1. M-phase (P21/c) HfO2 (111) film with 5 layers of metal ions and vacuum on both sides, with 3 HCl taken up on each face per 49 Å² cell: r2SCAN+rVV10 (remark: the same calculation in HSE06 missed its lab check; sensitive to the arrangement of H; the k-mesh can miss a band edge) ionisation energy (from the bulk band edge, mean of both faces) 9.06 eV
2. first Si-N cleavage intermediate (silicon nitride cluster model SiF3-NHSiH3, etching species HF2⁻, aqueous), 2 further explicit waters, etchant at 1 mol/L, associative path; at this point: adduct: ωB97M-V/SMD//B3LYP-D4 Si-N Wiberg bond order (bond to the leaving group) 0.74, intrinsic atomic orbital charge on the central Si 2.00 e, intrinsic atomic orbital charge on the leaving N -1.19 e
3. a 6-atom Re cluster on bare MgO(100), lowest form found, unreacted with the surface: HSE06+D3(BJ)//r2SCAN+rVV10 (remark: the same calculation in r2SCAN+rVV10 missed its lab check) binding energy per atom against isolated adatoms (positive if bound) 3.27 eV, binding energy per atom against free atoms (positive if bound) 4.32 eV, energy to split into adsorbed clusters of 4 and 2 atoms 6.39 eV
4. initially bare hexagonal La2O3(0001) after adsorption of 0.8 HCl per nm², reaction HCl(g) → HCl(surface, split or whole), 1.20 nm² cell: r2SCAN+rVV10 (remark: not checked against measurements) mean reaction energy (from zero up to this coverage) -1.98 eV
5. freestanding (110)-oriented rutile SnO2 (P42/mnm) film 6 cation layers thick, 2×1 cell, bare, doped with 1 Ge for Sn per 43 Å² cell, dopants in the middle layers: one-shot HSE06 on r2SCAN+rVV10 orbitals and geometries (remark: not checked against measurements; the k-mesh can miss a band edge) ionisation energy (face with the higher vacuum level) 8.68 eV, ionisation energy (face with the lower vacuum level) 8.61 eV, electron affinity (face with the higher vacuum level) 6.32 eV, electron affinity (face with the lower vacuum level) 6.25 eV, calculated band gap (counting any surface states) 2.36 eV
6. breaking of the Si-Ge bond in a cluster model of SiGe, Si(GeH3)(OH)2-GeH3, on reaction with OH⁻ in the aqueous phase, 6 further explicit waters, etchant at 1 mol/L, associative path: LC-ωPBE-D3(BJ)/SMD//B3LYP-D4 (remark: this method missed its lab check; ωB97M-V's barriers for Ge and SiGe are far above those from measured etch rates) Gibbs energy barrier at 25 °C (largest rise from the reactants or any minimum reached first) 56.6 kJ/mol, log10 of the Eyring rate per bond in s⁻¹ (25 °C, 1 mol/L of etchant) 2.9
7. amorphous In-Ga mixed oxide with a molar In-to-Ga ratio of 2:1, O atom (bonded to 2 In and 1 Ga; 2.37 Å from the defect) at an O vacancy (charge +2; the missing O was bonded to 4 In; nearest metals In at 1.8 Å, In at 2.3 Å, In at 2.5 Å, In at 2.8 Å and Ga at 3.5 Å): r2SCAN (remark: such values missed their lab check; a learned potential made the glass; includes a lasting rearrangement of the glass) quadrupole coupling C_Q of ¹⁷O -5.22 MHz, field-gradient asymmetry η 0.81
8. the reaction SiHCl3* → SiCl3* + H* on Si-terminated tetragonal MoSi2(112) precovered with 2.4 (CH3)3CN per nm², 1.65 nm² cell: harmonic transition-state theory on RPBE//rev-vdW-DF2 (remark: the barrier may be too low, as DFT didn't follow the whole path; may be too fast, as any rise to the separated fragments isn't counted) log10 of the reaction probability per collision from the gas (300 °C, if the layer doesn't block it) -13.3
9. adsorbate-free Mo (110) facet, C atom (bonded to H and 2 C, and to Mo of the surface; C-C 1.49 Å, C-surface Mo 2.09 Å; one of 2 alike) of intact adsorbed Mo(C6H6)2, coverage 0.89 per nm²: PBEsol ΔSCF on r2SCAN+rVV10 geometries (remark: its lab check passed, but had no case like this; partly dissociated, with a bond stretched by over 18%) core-level C 1s binding energy (from the Fermi level, calibrated to one measured line) 283.96 eV
10. 4-atom Pd cluster on the β-Si3N4(10-10) surface terminated by 4.5 NH2 and 4.5 NH per nm², lowest form found, unreacted with the surface: PBEsol (remark: the same calculation in r2SCAN+rVV10 missed its lab check) energy per atom relative to the bulk metal 1.78 eV, binding energy per atom against free atoms (positive if bound) 2.67 eV, energy to split into adsorbed clusters of 2 and 2 atoms 1.71 eV
11. interstitial H near the interfaces of HfO2 on an interfacial SiO2 layer on Si(001), 2.0 Å into the amorphous HfO2 from interface 3, the second interface of SiO2 with HfO2, bonded to 1 O at charge +1, bonded to 2 Hf at charge -1: HSE06 (remark: one site in one model; its depth differs with its charge; this method missed its lab check) transition level above valence band of Si (+1/-1) 0.42 eV, transition level below conduction band of Si (+1/-1) 0.71 eV, transition level above valence band of amorphous HfO2 (+1/-1) 3.64 eV, transition level below conduction band of amorphous HfO2 (+1/-1) 1.91 eV, transition level above valence band of amorphous SiO2 (+1/-1) 4.28 eV, transition level below conduction band of amorphous SiO2 (+1/-1) 3.20 eV
12. monoclinic ZrO2 in No. 14, Cl at the O position paired with Sc at the Zr position, charge -1, spin 1/2, on the O site with 3 Zr at a mean 2.09 Å, about C1 symmetry, nucleus: Zr with 7 O at 2.05 to 2.30 Å, 5.6 Å from the atom with the most spin: PBEsol on HSE06 geometries (remark: hardly checked against measurements for such a metal; the orbital term is left out, and may be large; the isotropic part lacks core polarization) axial ⁹¹Zr hyperfine coupling b (A∥ = a + 2b) 0.49 MHz
13. c-Si, Au at a substitutional site paired with Sb at a substitutional site, charge +1, spin 1/2, about Cs symmetry, nucleus: Si with 4 Si at 2.35 to 2.36 Å, 3.77 Å from the atom with the most spin, mean of 2 alike: r2SCAN on HSE06 geometries (remark: the ground state is unsure; the isotropic part lacks core polarization) isotropic ²⁹Si hyperfine coupling a -21.3 MHz, axial ²⁹Si hyperfine coupling b (A∥ = a + 2b) -4.55 MHz
14. amorphous indium gallium zinc oxide with an atomic ratio of In:Ga:Zn = 1:1:2, Zn atom (neighbours O at 1.89, 1.96, 2.00 and 2.11 Å; nearest metal Zn at 3.19 Å; 2.59 Å from the defect) at interstitial H (charge +1; as a hydroxyl; nearest metals Zn at 2.4 Å, Zn at 2.6 Å, Ga at 2.6 Å, In at 2.8 Å and Ga at 2.8 Å): r2SCAN ΔSCF (remark: not checked against measurements; a learned potential made the glass; without the cell's charged background, about 0.2 eV higher per unit of positive charge) core-level Zn 2p binding-energy shift (relative to its element's mean in the defect-free film) 0.09 eV
15. γ-polytype InSe (R3m) where Cl occupies 6.25% of the Se sites, dopant density 1.1 × 10²¹ cm⁻³, bulk layered crystal, periodic array of neutral dopants, site beside 3 In (in its layer's upper half, along z), at the undoped r2SCAN+rVV10 lattice, no spin-orbit coupling: HSE06 on r2SCAN+rVV10 geometries (remark: not checked against measurements; one dopant per cell can't show mixed charge states) number of free electrons per dopant 1
16. NaTaO3 with the perovskite structure, (110) film at -2% biaxial strain, space group Pnma, pseudocubic axes a ≤ b, single domain at 0 K and fixed strain: LDA (remark: the same calculation in r2SCAN+rVV10 missed its lab check; the soft mode is very sensitive to the pseudopotentials) lowest principal static permittivity 54.2, middle principal static permittivity 86.5, highest principal static permittivity 137
17. rutile-phase GeO2 (space group P42/mnm) with 4.17% of the Ge atoms replaced by Zr (1.5×10²¹ cm⁻³), periodic array of neutral dopants, at the undoped r2SCAN lattice, no spin-orbit coupling: LAK on r2SCAN geometries (remark: not checked against measurements) number of free carriers per dopant in the host's bands 0.00
18. Mo3Si in Pm-3n, Cu migration by the vacancy mechanism, on Mo's site, paired with a vacancy of Mo: optB86b-vdW on r2SCAN geometries (remark: not checked against measurements; an upper bound; activation energies built on it missed their lab check) migration barrier (in all three dimensions) 2.18 eV, top of the highest hop in which the guest moves (above the lowest guest-vacancy pair) 0.91 eV
19. polar orthorhombic (Pca21) HfO2 with Ga on 9.38% of the cation sites and V on 9.38% of the cation sites, stress-free, one quasi-random Hf26Ga3V3O64 cell: r2SCAN mean static permittivity (at fixed strain) 38.0, static permittivity along the long axis a (at fixed strain) 34.9, static permittivity along b (at fixed strain) 34.0, static permittivity along the polar axis c (at fixed strain) 45.1
20. the reaction chd* → cyclo[CH2CHCHCHCHCH]* + H* on Ru(0001) precovered with 2.9 CH2CHCH2 per nm², 1.02 nm² cell, chd: 1,3-cyclohexadiene: harmonic transition-state theory on RPBE//rev-vdW-DF2 (remark: may be too fast, as any rise to the separated fragments isn't counted; the reactant is unbound in this method, so this means little) log10 of the forward rate constant in s⁻¹ (200 °C) 10.8, log10 of the forward rate constant in s⁻¹ (300 °C) 11.2, log10 of the forward rate constant in s⁻¹ (400 °C) 11.5
21. Si0.5Ge0.5(100), with OH on each dimer's Si and H on its Ge, on alternate sides of the row, Cl atom (bonded to H and 3 F) of intact adsorbed ClF3, coverage 0.82 per nm²: r2SCAN on r2SCAN+rVV10 geometries (remark: one random arrangement of the alloy; at best metastable, as a reacted form is lower; less sure, as electrons probably drifted into a level that the hole pulls down) Bader charge of Cl (with the core hole, counting its charge) 0.90 e, adsorbate's gain of Bader electrons with the core hole (which overstates the charge transfer) 0.62
22. α-PbO2-structured TiO2 with 1 Pb_Ti and 2 Ta_Ti substitutions in 16 formula units, lowest arrangement found, stress-free, space group P1: r2SCAN+rVV10 (remark: not checked against measurements; the α-PbO2-type cell is partly reconstructed; the α-PbO2-type cell's phonons weren't tested) mean bond length of Pb 2.372 Å, effective coordination number of Pb 6.2, mean bond length of Ta 2.001 Å, effective coordination number of Ta 5.9, mean bond length of Ti 1.939 Å, effective coordination number of Ti 5.4
23. gaseous CH2OH, name: hydroxymethyl radical: G0W0@ωB97X-D3(BJ)//ωB97X-D3(BJ) (remark: not checked against measurements) binding energy of occupied level 7 (counted from the highest, with levels of like energy grouped) 18.3 eV, binding energy of occupied level 8 (counted from the highest, with levels of like energy grouped) 21.8 eV, binding energy of occupied level 9 (counted from the highest, with levels of like energy grouped) 22.6 eV, binding energy of occupied level 10 (counted from the highest, with levels of like energy grouped) 33.1 eV
24. α-Al2O3 in R-3c, Mg on Al's site next to Zn on Al's site, charge 0, spin 1, about C1 symmetry, nucleus: O with 2 Al at 1.84 to 1.93 Å, 1 Mg at 1.99 Å and 1 Zn at 2.24 Å, with the most spin: DD-PBE0 on HSE06 geometries isotropic ¹⁷O hyperfine coupling a -21.5 MHz, axial ¹⁷O hyperfine coupling b (A∥ = a + 2b) -57.1 MHz, quadrupole coupling eQVzz/h of ¹⁷O -13.6 MHz, net spin on the atom (in its Voronoi cell) 0.721 electrons